Calculated properties

Task: estimate the r²SCAN result for CsNaLiAlO3 [Ama2].
Answer: V/N 15 Å³ per atom